Simulation summary

According to harmonic transition-state theory on r2SCAN+rVV10//rev-vdW-DF2, the reaction Pt(CH3)2(Cp)* → Pt(CH3)2* + (Cp)* on Si-terminated PtSi(011) (axes b < a < c) (remark: the same calculation in rev-vdW-DF2 missed its lab check on barriers; a pose with a barely broken bond is lower; the barrier may be far too high, as the path may not begin at the reactant's lowest pose) has a log10 kb (s⁻¹ per site, unit coverages) at 300 °C of 3.7.
At the r2SCAN+rVV10 level, the band of the antisymmetric Si-O stretch of O bonded to two Si (one mode per cell) at the reacting site after the step O-H* + Si(nPr)(OMe)3 → O-Si(nPr)(OMe)2* + MeOH on α-cristobalite SiO₂(101) surface with 4.9 single silanol groups per nm² (lateral cell size 1.6 nm²) (remark: such values missed their lab check in r2SCAN+rVV10; the product may have lower forms) shows a harm. freq. of 1149 cm⁻¹ and a harmonic frequency ω of the deuterated analog (D for H) of 1156 cm⁻¹.
At the r2SCAN-D4//ωB97X-D3(BJ) level, the gas-phase silylation Rh(C2H4)2(acac) + SiH4 → Rh(C2H4)2(SiH3) + Hacac (Hacac: acetylacetone (enol), acac: acetylacetonate) (remark: not checked against measurements) shows a ΔHr(T = 298 K) of 69.0 kJ/mol.
At the r2SCAN+rVV10 level, one CH4 molecule in amorphous hydrogenated silicon carbonitride (a-SiCN:H) containing 21 at.% hydrogen (Si₄₆N₃₂C₂₆H₂₈ model) (bottleneck of a single cell, ring of 7 Si + 5 C + 2 N, center 1.33 Å from nearest unperturbed host atom, min. contact H–H 1.50 Å) (remark: not checked against measurements; the glass is a bond-switching model; bonds of the glass change; for the intact gas, which may also react with the glass) shows a permeation barrier (highest point on the lowest-barrier path through the glass, relative to the free gas) of 5.00 eV, an overall diffusion barrier along the optimal minimum-energy path (MEP) through the glass, referenced to the lowest-energy site of 5.39 eV and a zero-point vibrational energy correction to the permeation barrier height of 0.18 eV.
According to binary-encounter-Bethe (BEB) theory on Hartree-Fock orbitals with an ωB97M-V threshold, gaseous FeBr2(CO)4 (name: dibromotetracarbonyliron) (remark: not checked against measurements; Hartree-Fock's electronic state may differ from DFT's) has a total EI cross section (70 eV) of 21.4 Å², a total EI cross section (100 eV) of 21.1 Å², a total EI cross section (200 eV) of 17.3 Å², a total EI cross section (500 eV) of 10.5 Å² and a total EI cross section (1000 eV) of 6.52 Å².
According to HSE06 ΔSCF on r2SCAN geometries, an In atom (with a share of the trapped electrons; neighbours O at 2.11, 2.18, 2.19, 2.44 and 2.58 Å; nearest metal Ga at 2.72 Å; 1.71 Å from the defect) at an O vacancy (charge 0; the missing O was bonded to 2 In and 1 Ga; nearest metals Ga at 1.6 Å, In at 1.7 Å, In at 2.5 Å, In at 3.5 Å and In at 3.5 Å) in amorphous InGaZnO4 (cooled at 270 K/ps) (remark: not checked against measurements; a learned potential made the glass) has an In 3d XPS binding energy shift vs. the mean over In atoms in the defect-free film of -0.08 eV.
According to r2SCAN, interstitial O in amorphous In-Ga-Zn-O with an In:Ga:Zn atomic ratio of 5:1:3 (at a site where it rests at charge 0 as a peroxide ion, with O bonded to Zn at 2.02 Å, Zn at 2.03 Å, In at 2.40 Å, and O bonded to In at 2.13 Å, In at 2.14 Å, Fermi level at the conduction band minimum, against ½O2) (remark: a learned potential made the glass; not checked against measurements, and a related check on crystals missed; one site in one model; includes a lasting rearrangement of the glass) has an E_f (q = -2) of -0.37 eV.
According to r2SCAN, the bcc Mo(110) / 7.8 O atoms per nm² / fcc Cu(111) junction (listed from the bottom up, matched at 11:14 surface cells, strained by up to 1.7%, each crystal's close-packed rows turned from the last one's by 4°) (remark: this method missed its lab check; an idealized interface) has an interface-stack work of separation, weakest plane of 1.84 J/m².